Simulation summary

rev-vdW-DF2 run on ordered Sn0.25Ge0.75Cl2 [No. 187] finished: enthalpy of formation = -0.8 eV/atom
SevenNet-l3i5 (machine-learned potential) run on TaAlN2O [No. 12] finished: enthalpy of formation = -1.4 eV/atom